Simulation summary

crystal	case	method	remark	Δ(2γ_int) per solute atom in the Rice-Wang model, solute at its most stable site on either fracture surface (negative = embrittling) [eV]
Be segregated at the Σ5 (310)[001] symmetric tilt grain boundary in bcc Mo	area per solute atom of 0.78 nm²	RPBE	only its sign in r2SCAN was checked against measurements	-0.23
zirconium at the asymmetric Σ9 (111)/(-1-15)[1-10] tilt boundary in face-centered cubic copper	area per solute atom of 1.00 nm²	RPBE	only its sign in r2SCAN was checked against measurements	0.38